r2SCANh+SOC predicts that ordered CsSi0.5Ge0.5H3 (Pm) has a calculated band gap of 2.93 eV. DFT (PBEsol) predicts that Hf3ZrCN3 (Pmm2) has a calculated band gap of 0.00 eV.